LiMgGaF6 (space group P42nm); G0W0 with the Bethe-Salpeter equation (from r²SCAN); calculated optical gap by G0W0 and the Bethe-Salpeter equation 9.91 eV; energy of the lowest direct exciton by G0W0 and the Bethe-Salpeter equation 9.91 eV; calculated binding energy of the exciton that the optical gap counts 1.75 eV
orthorhombic YNiAl3 (space group Pnma, #62); DFT (r2SCAN); volume 17 Å³ per atom
LaNbO4 (space group I41/a), (001) surface; band alignment (HSE06, as a correction to r²SCAN); barrier for electrons from cubic SiC by HSE06 2.03 eV; barrier for holes from cubic SiC by HSE06 1.51 eV; limiting barrier from cubic SiC by HSE06 at the most stable face 1.51 eV
Y2Rh (space group I4/mcm), (211) surface; DFT (r2SCAN); adsorption energy of whole CH4 in r2SCAN -0.17 eV